Calculated properties

[r²SCAN+rVV10] a-SiO2 terminated by OH at an areal density of 4.1 nm⁻², band of the bend of OH bonded to Si (the 2nd highest in wavenumber of 3 such; one mode per cell) at the reacting site before the step O-H* + SiMe3(OMe) → O-SiMe2(OMe)* + CH4, simulation cell of 1.5 nm² (remark: one small patch, and a learned potential made the glass): contribution of the assigned motion to the band = 77 %
[r²SCAN+rVV10] NH2/NH-terminated β-Si3N4(0001) (6.0 NH2 nm⁻², 6.0 NH nm⁻²), band of the twist of NH2 bonded to Hf and Si (mixed with the wag of NH2 bonded to Hf and Si; the higher in wavenumber of 2 such; one mode per cell) at the reacting site before the step N-HfCl(NH2)2* + NH3 → N-Hf(NH2)3* + HCl (earlier: HfCl4 binds at N-H and loses Cl as HCl, then NH3 replaces the grafted group's Cl with NH2, releasing HCl (twice)), simulation cell of 1.5 nm²: contribution of the assigned motion to the band = 46 %